DFT results

Crystal  Space group  Case  Theory  Remark  ΔV_atom/V_atom [%]
Hf1 Ni4 Pt1  F-43m  Co at the Pt position, on 1 of 4 sublattice sites  r2SCAN meta-GGA  doubtful: the cells may be in different spin or electronic states, so their differences needn't come from the stated change  -0.271
F4 Sr1 Zn1  C2/c  Ba at the Sr position, on 1 of 4 sublattice sites  DFT (PBEsol)  doubtful  3.293
α-MoB2  -  Na at the Mo position, on 1 of 18 sublattice sites  r2SCAN meta-GGA  -  0.150
L10 AuCu  P4/mmm  Ga at the Cu position, on 1 of 16 sublattice sites  r2SCAN meta-GGA  -  0.659
Al9 Co1 Mo1 Ru1  R3  Ni at the Co position, on 1 of 4 sublattice sites  r2SCAN meta-GGA  doubtful: the cells may differ in a second way, such as a distortion that only some of them made, so their differences needn't come from the stated change  0.340
Cd1 Co3 N1  Pm-3m  O at the N position, on 1 of 7 sublattice sites  r2SCAN meta-GGA  doubtful: the cells may differ in a second way, such as a distortion that only some of them made, so their differences needn't come from the stated change  1.590
F6 Tc1 Tl2  P-3m1  Pb at the Tl position, on 1 of 6 sublattice sites  r2SCAN meta-GGA  doubtful: two programs disagree under PBEsol  -2.019
Chevrel-phase Mo3Se4  -  Cd at the Mo position, on 1 of 12 sublattice sites  r2SCAN meta-GGA  doubtful: the k-mesh, or the interpolation on it, may be too coarse  0.057
In2AsSb  P1  Ge substituting for In (site 2 of 4), 1 in 16  r2SCAN meta-GGA  doubtful: the k-mesh, or the interpolation on it, may be too coarse  -0.490
Pb4 Se1 Sn2 Te5  P3m1  In at the Sn position (next to 3 Se and 3 Te), on 1 of 6 sublattice sites  r2SCAN meta-GGA  doubtful: the cell may not be fully relaxed  -0.404
Ag1 Cu5 Zn4  P4/mmm  Mg at the Ag position, on 1 of 4 sublattice sites  r2SCAN meta-GGA  -  0.142
Ge1 O8 Si1 Sn2  C2  Sb at the Sn position, on 1 of 4 sublattice sites  DFT (PBEsol)  doubtful  2.004
alpha-TeO2  P4_12_12  Y at the Te position, on 1 of 8 sublattice sites  r2SCAN meta-GGA  doubtful  -0.087
Ba1 O3 Ti1  C222_1  Mg at the Ba position (site 1 of 2), on 1 of 6 sublattice sites  r2SCAN meta-GGA  -  0.165
Mg2 Mo3 O8  P6_3mc  Si at the O position (next to 2 Mg and 2 Mo), on 1 of 16 sublattice sites  DFT (PBEsol)  doubtful: the cells may differ in a second way, such as a distortion that only some of them made, so their differences needn't come from the stated change  0.622
Cl1 Eu2 H3  P-3m1  I at the Cl position, on 1 of 4 sublattice sites  DFT (PBEsol)  doubtful  5.192
Ta4Ti3C7  R3m  Ag substituting for Ti (site 3 of 3), 16.7% Ag  r2SCAN meta-GGA  -  2.198
zinc-blende ZnS  F-43m  Re at the Zn position, doped with 25% rhenium  r2SCAN meta-GGA  doubtful  0.036
As3 In4 Sb1  Pmm2  Ge at the In position (next to 4 As), on 1 of 16 sublattice sites  r2SCAN meta-GGA  -  -0.588
Cu3 Ga8 Pd2  Cmmm  Zn at the Ga position (next to 4 Cu, 4 Ga and 2 Pd), on 1 of 16 sublattice sites  r2SCAN meta-GGA  -  -0.415
cubic Laves phase YbCo2  -  Ti at the Yb position, doped with 25% titanium  DFT (PBEsol)  -  -4.417
Al2 Ni4 Sc1 Zr1  P-6m2  Ga at the Al position, doped with 25% gallium  r2SCAN meta-GGA  -  -0.149
AlB2-type MnB2  -  Al at the Mn position, on 1 of 8 sublattice sites  r2SCAN meta-GGA  not the ground state; doubtful  1.499
O4 Sc1 Ta1  Pmn2_1  P at the O position (site 2 of 4), on 1 of 16 sublattice sites  r2SCAN meta-GGA  doubtful  -3.089
C1 In1 Yb3  Pm-3m  Mg at the In position, on 1 of 8 sublattice sites  r2SCAN meta-GGA  -  0.469
CaH4SeO6  C2/c  S substituting for O (next to 2 H and 1 Se), 1 in 12  r2SCAN meta-GGA  -  3.359
Cu3 Fe1 Hf4  Pmmm  Pd at the Cu position (next to 4 Cu, 2 Fe and 8 Hf), on 1 of 12 sublattice sites  r2SCAN meta-GGA  -  0.700
W2CrSe4Te2  P3m1  N substituting for Se (site 1 of 4), 1 in 16  r²SCAN+rVV10  doubtful  1.478
rhombohedral As2Te3  -  Nb at the Te position (6-fold site), on 1 of 21 sublattice sites  r²SCAN+D3(BJ)  doubtful: the k-mesh, or the interpolation on it, may be too coarse  -1.198
Br6 Cs2 Hg1 Sn1  Fm-3m  Sb at the Sn position, on 1 of 4 sublattice sites  r2SCAN meta-GGA  doubtful: the k-mesh, or the interpolation on it, may be too coarse  1.001
FeIr3  Pm-3m  Mo substituting for Fe, 25% Mo  DFT (PBEsol)  doubtful  4.430
A15 Cr3Rh  -  Y at the Rh position, doped with 12.5% yttrium  r2SCAN meta-GGA  doubtful  3.503